Computed values

| Formula | Symmetry | Theory | Mean density of states in a window of roughly ±0.4 eV centred on EF [states/eV per atom] |
|---|---|---|---|
| LaS (lanthanum monosulphide) | Immm, orthorhombic | AM05 | 0.534 |